{"formula": "baddeleyite-type hafnium oxide", "case": "silicon-niobium pair (Si_Hf–Nb_Hf), in its lowest form at each charge", "xc": "DD-r²SCAN", "remark": "not checked against measurements", "min eig(P_ij), elastic dipole tensor, q = +1, E_F − E_VBM = 0 (positive for expansion) [eV]": -22.3, "middle eigenvalue of the elastic dipole tensor, charge state +1, E_F at the valence band maximum (positive for lattice expansion) [eV]": -4.0, "most positive principal value of the elastic dipole tensor for charge state +1, Fermi level pinned at the VBM (positive for an expansive defect) [eV]": -0.3}
{"formula": "hexagonal gallium nitride", "case": "tin-lithium pair (Sn_Ga–Li_Ga), in its lowest form at each charge", "xc": "DFT (r2SCAN)", "remark": "the spin is unsure; not checked against measurements", "min eig(P_ij), elastic dipole tensor, q = +1, E_F − E_VBM = 0 (positive for expansion) [eV]": 7.4, "middle eigenvalue of the elastic dipole tensor, charge state +1, E_F at the valence band maximum (positive for lattice expansion) [eV]": 9.4, "most positive principal value of the elastic dipole tensor for charge state +1, Fermi level pinned at the VBM (positive for an expansive defect) [eV]": 11.1}
{"formula": "wurtzite beryllium oxide", "sg": "P6_3mc, no. 186", "case": "interstitial gallium atom (Ga_i), in the lowest form on its migration path", "xc": "hybrid DFT (HSE06)", "remark": "not checked against measurements", "min eig(P_ij), elastic dipole tensor, q = +3, E_F − E_VBM = 0 (positive for expansion) [eV]": 16.5, "middle eigenvalue of the elastic dipole tensor, charge state +3, E_F at the valence band maximum (positive for lattice expansion) [eV]": 18.9, "most positive principal value of the elastic dipole tensor for charge state +3, Fermi level pinned at the VBM (positive for an expansive defect) [eV]": 35.8}
{"formula": "4H-silicon carbide", "sg": "P6_3mc, no. 186", "case": "beryllium-boron pair (Be_Si–B_C), in its lowest form at each charge", "xc": "DD-r²SCAN", "remark": "not checked against measurements", "min eig(P_ij), elastic dipole tensor, q = -2, E_F − E_VBM = 0 (positive for expansion) [eV]": 0.3, "middle eigenvalue of the elastic dipole tensor, charge state -2, E_F at the valence band maximum (positive for lattice expansion) [eV]": 5.3, "most positive principal value of the elastic dipole tensor for charge state -2, Fermi level pinned at the VBM (positive for an expansive defect) [eV]": 13.5}
{"formula": "zircon-type ZrSiO4", "case": "vacancy-phosphorus pair (V_O–P_Si), in its lowest form at each charge", "xc": "hybrid DFT (HSE06)", "remark": "the supercell may bias an open shell's anisotropy; not checked against measurements", "minimum principal component of the elastic dipole tensor for q = 0 (positive = expansive) [eV]": -3.6, "second-largest principal component of the elastic dipole tensor for charge state 0 (positive if the defect expands the lattice) [eV]": -0.6, "largest eigenvalue of the defect force-dipole tensor at charge 0 (positive when the defect expands the lattice) [eV]": 1.5}
{"formula": "hafnon (hafnium silicate)", "case": "titanium-fluorine pair (Ti_Hf–F_O), in its lowest form at each charge", "xc": "DD-r²SCAN", "remark": "the supercell may bias an open shell's anisotropy; not checked against measurements", "minimum principal component of the elastic dipole tensor for q = 0 (positive = expansive) [eV]": -5.5, "second-largest principal component of the elastic dipole tensor for charge state 0 (positive if the defect expands the lattice) [eV]": -1.0, "largest eigenvalue of the defect force-dipole tensor at charge 0 (positive when the defect expands the lattice) [eV]": 2.8}
{"formula": "alpha-alumina", "sg": "R-3c, no. 167", "case": "magnesium-chlorine pair (Mg_Al–Cl_O), in its lowest form at each charge", "xc": "DFT (r2SCAN)", "remark": "not checked against measurements", "minimum principal component of the elastic dipole tensor for q = 0 (positive = expansive) [eV]": 16.5, "second-largest principal component of the elastic dipole tensor for charge state 0 (positive if the defect expands the lattice) [eV]": 24.6, "largest eigenvalue of the defect force-dipole tensor at charge 0 (positive when the defect expands the lattice) [eV]": 31.8}
{"formula": "cassiterite (tin dioxide)", "case": "palladium dopant on a tin site (Pd_Sn), in its lowest form at each charge", "xc": "DFT (r2SCAN)", "remark": "not checked against measurements", "minimum principal component of the elastic dipole tensor for q = 0 (positive = expansive) [eV]": -6.1, "second-largest principal component of the elastic dipole tensor for charge state 0 (positive if the defect expands the lattice) [eV]": -5.3, "largest eigenvalue of the defect force-dipole tensor at charge 0 (positive when the defect expands the lattice) [eV]": -4.5}
{"formula": "cubic C (carbon)", "sg": "Fd-3m, no. 227", "case": "tin-boron pair (Sn_C–B_C), in its lowest form at each charge", "xc": "DD-r²SCAN", "remark": "the pair may not be bound", "min eig(P_ij), elastic dipole tensor, q = -1, E_F − E_VBM = 0 (positive for expansion) [eV]": 53.4, "middle eigenvalue of the elastic dipole tensor, charge state -1, E_F at the valence band maximum (positive for lattice expansion) [eV]": 53.4, "most positive principal value of the elastic dipole tensor for charge state -1, Fermi level pinned at the VBM (positive for an expansive defect) [eV]": 54.3}
{"formula": "zinc-blende GaAs", "sg": "F-43m", "case": "Hf on Ga's site next to a vacancy of Ga, in the lowest form on its migration path", "xc": "DFT (r2SCAN)", "remark": "a rival form or path lies close; this method missed its lab check", "min eig(P_ij), elastic dipole tensor, q = -2, E_F − E_VBM = 0 (positive for expansion) [eV]": -2.9, "middle eigenvalue of the elastic dipole tensor, charge state -2, E_F at the valence band maximum (positive for lattice expansion) [eV]": -0.9, "most positive principal value of the elastic dipole tensor for charge state -2, Fermi level pinned at the VBM (positive for an expansive defect) [eV]": -0.5}
{"formula": "monoclinic zirconia", "case": "hydrogen-scandium pair (H_i–Sc_Zr), in its lowest form at each charge", "xc": "DD-r²SCAN", "remark": "the pair may not be bound; not checked against measurements", "min eig(P_ij), elastic dipole tensor, q = -2, E_F − E_VBM = 0 (positive for expansion) [eV]": -2.2, "middle eigenvalue of the elastic dipole tensor, charge state -2, E_F at the valence band maximum (positive for lattice expansion) [eV]": 2.8, "most positive principal value of the elastic dipole tensor for charge state -2, Fermi level pinned at the VBM (positive for an expansive defect) [eV]": 13.0}
{"formula": "hcp cobalt", "case": "vacancy-gallium pair (V_Co–Ga_Co), in the lowest form on its migration path", "xc": "DFT (PBEsol)", "remark": "a rival form or path lies close; the same calculation in RPBE missed its lab check", "lowest principal value of the force dipole tensor (positive when it dilates the crystal) [eV]": -3.1, "second-largest principal component of the elastic dipole tensor (positive if the defect expands the lattice) [eV]": -1.9, "largest principal value of the elastic dipole tensor (positive for lattice expansion) [eV]": -1.0}
{"formula": "diamond-cubic Ge", "sg": "Fd-3m", "case": "S on Ge's site next to Sb on Ge's site, in its lowest form at each charge", "xc": "DFT (r2SCAN)", "min eig(P_ij), elastic dipole tensor, q = +1, E_F − E_VBM = 0 (positive for expansion) [eV]": 2.0, "middle eigenvalue of the elastic dipole tensor, charge state +1, E_F at the valence band maximum (positive for lattice expansion) [eV]": 2.0, "most positive principal value of the elastic dipole tensor for charge state +1, Fermi level pinned at the VBM (positive for an expansive defect) [eV]": 13.7}
{"formula": "c-boron nitride", "case": "silicon-carbon pair (Si_B–C_B), in its lowest form at each charge", "xc": "DD-r²SCAN", "remark": "the pair may not be bound; not checked against measurements", "min eig(P_ij), elastic dipole tensor, q = +2, E_F − E_VBM = 0 (positive for expansion) [eV]": 14.1, "middle eigenvalue of the elastic dipole tensor, charge state +2, E_F at the valence band maximum (positive for lattice expansion) [eV]": 15.1, "most positive principal value of the elastic dipole tensor for charge state +2, Fermi level pinned at the VBM (positive for an expansive defect) [eV]": 15.8}
{"formula": "sinoite (disilicon dinitride oxide)", "case": "carbon-carbon pair (C_N–C_N), in its lowest form at each charge", "xc": "hybrid DFT (HSE06)", "remark": "not checked against measurements", "min eig(P_ij), elastic dipole tensor, q = +2, E_F − E_VBM = 0 (positive for expansion) [eV]": -7.9, "middle eigenvalue of the elastic dipole tensor, charge state +2, E_F at the valence band maximum (positive for lattice expansion) [eV]": 2.7, "most positive principal value of the elastic dipole tensor for charge state +2, Fermi level pinned at the VBM (positive for an expansive defect) [eV]": 19.2}
{"formula": "alpha-quartz silica", "sg": "P3_221, no. 154", "case": "zirconium-phosphorus pair (Zr_Si–P_Si), in its lowest form at each charge", "xc": "DFT (r2SCAN)", "remark": "not checked against measurements", "min eig(P_ij), elastic dipole tensor, q = +1, E_F − E_VBM = 0 (positive for expansion) [eV]": -3.6, "middle eigenvalue of the elastic dipole tensor, charge state +1, E_F at the valence band maximum (positive for lattice expansion) [eV]": 3.7, "most positive principal value of the elastic dipole tensor for charge state +1, Fermi level pinned at the VBM (positive for an expansive defect) [eV]": 9.2}
{"formula": "CaF2", "sg": "Fm-3m", "case": "Na on Ca's site next to interstitial F, in its lowest form at each charge", "xc": "DD-r²SCAN", "remark": "not checked against measurements", "minimum principal component of the elastic dipole tensor for q = 0 (positive = expansive) [eV]": 5.9, "second-largest principal component of the elastic dipole tensor for charge state 0 (positive if the defect expands the lattice) [eV]": 6.8, "largest eigenvalue of the defect force-dipole tensor at charge 0 (positive when the defect expands the lattice) [eV]": 9.3}
{"formula": "zinc blende indium phosphide", "case": "selenium-beryllium pair (Se_P–Be_In), in its lowest form at each charge", "xc": "DD-r²SCAN", "minimum principal component of the elastic dipole tensor for q = 0 (positive = expansive) [eV]": -8.2, "second-largest principal component of the elastic dipole tensor for charge state 0 (positive if the defect expands the lattice) [eV]": -8.2, "largest eigenvalue of the defect force-dipole tensor at charge 0 (positive when the defect expands the lattice) [eV]": -6.4}
{"formula": "zinc-blende ZnSe", "sg": "F-43m", "case": "Cl on Se's site next to interstitial H, in its lowest form at each charge", "xc": "DD-r²SCAN", "remark": "not checked against measurements", "minimum principal component of the elastic dipole tensor for q = 0 (positive = expansive) [eV]": -2.5, "second-largest principal component of the elastic dipole tensor for charge state 0 (positive if the defect expands the lattice) [eV]": 3.5, "largest eigenvalue of the defect force-dipole tensor at charge 0 (positive when the defect expands the lattice) [eV]": 4.8}
{"formula": "MgO", "sg": "Fm-3m", "case": "interstitial Au, in the lowest form on its migration path", "xc": "DFT (r2SCAN)", "remark": "not checked against measurements", "min eig(P_ij), elastic dipole tensor, q = +1, E_F − E_VBM = 0 (positive for expansion) [eV]": 26.2, "middle eigenvalue of the elastic dipole tensor, charge state +1, E_F at the valence band maximum (positive for lattice expansion) [eV]": 38.7, "most positive principal value of the elastic dipole tensor for charge state +1, Fermi level pinned at the VBM (positive for an expansive defect) [eV]": 45.1}
{"formula": "diamond cubic silicon", "sg": "Fd-3m, no. 227", "case": "nitrogen-antimony pair (N_i–Sb_Si), in its lowest form at each charge", "xc": "DFT (r2SCAN)", "min eig(P_ij), elastic dipole tensor, q = +1, E_F − E_VBM = 0 (positive for expansion) [eV]": 0.7, "middle eigenvalue of the elastic dipole tensor, charge state +1, E_F at the valence band maximum (positive for lattice expansion) [eV]": 11.2, "most positive principal value of the elastic dipole tensor for charge state +1, Fermi level pinned at the VBM (positive for an expansive defect) [eV]": 20.0}
{"formula": "CuAu-I ordered InGaAs2", "case": "vacancy-tellurium pair (V_In–Te_As), an ordered alloy, in its lowest form at each charge", "xc": "hybrid DFT (HSE06)", "remark": "not checked against measurements", "min eig(P_ij), elastic dipole tensor, q = -2, E_F − E_VBM = 0 (positive for expansion) [eV]": -9.0, "middle eigenvalue of the elastic dipole tensor, charge state -2, E_F at the valence band maximum (positive for lattice expansion) [eV]": -7.7, "most positive principal value of the elastic dipole tensor for charge state -2, Fermi level pinned at the VBM (positive for an expansive defect) [eV]": -1.4}
{"formula": "cubic scandium oxide", "sg": "Ia-3, no. 206", "case": "fluorine-fluorine pair (F_O–F_O), in its lowest form at each charge", "xc": "DFT (r2SCAN)", "remark": "not checked against measurements", "minimum principal component of the elastic dipole tensor for q = 0 (positive = expansive) [eV]": 3.4, "second-largest principal component of the elastic dipole tensor for charge state 0 (positive if the defect expands the lattice) [eV]": 4.8, "largest eigenvalue of the defect force-dipole tensor at charge 0 (positive when the defect expands the lattice) [eV]": 9.5}
{"formula": "zinc-blende GaP", "sg": "F-43m", "case": "Cd on Ga's site next to a vacancy of Ga, in its lowest form at each charge", "xc": "DD-r²SCAN", "remark": "not checked against measurements", "min eig(P_ij), elastic dipole tensor, q = -2, E_F − E_VBM = 0 (positive for expansion) [eV]": -21.7, "middle eigenvalue of the elastic dipole tensor, charge state -2, E_F at the valence band maximum (positive for lattice expansion) [eV]": 1.1, "most positive principal value of the elastic dipole tensor for charge state -2, Fermi level pinned at the VBM (positive for an expansive defect) [eV]": 2.6}